DFT results

r2SCAN predicts that La3AgIn2 (P-3m1) has a magnetic moment per atom of 0.1 μB/atom.
r²SCAN+U predicts that Bi2NiAlO6 (R3) has a number of electrons in occupied 6s states per Bi atom of 1.7, an occupied Bi 6s band center relative to the valence band maximum of -8.50 eV, a number of electrons in occupied 6p states per Bi atom of 1.3, an occupied Bi 6p band center relative to the valence band maximum of -4.07 eV, a number of electrons in occupied 3p states per Al atom of 0.6 and an occupied Al 3p band center relative to the valence band maximum of -4.45 eV.
r2SCAN gives tetragonal Ni6GaTe2 (I4mm) a product of resistivity and electron mean free path along the least favourable axis of 50.8 ×10⁻¹⁶ Ω m².
r²SCAN+rVV10 gives rhombohedral Ba8Pd3Ag (R-3m) a stiffness coefficient c11 of 26.9 GPa, a stiffness coefficient c12 of 11.1 GPa, a stiffness coefficient c13 of 9.1 GPa, a stiffness coefficient c33 of 14.5 GPa, a stiffness coefficient c44 of 5.6 GPa and a stiffness coefficient c14 of 1.4 GPa.